Calculated properties

Co4Al20C [P-42m], no spin; DFT (r2SCAN); enthalpy of formation: -0.14 eV atom⁻¹
silver gallium aluminum oxide (Ag2GaAlO4) [P-3m1]; DFT (r2SCAN); enthalpy of formation: -1.79 eV atom⁻¹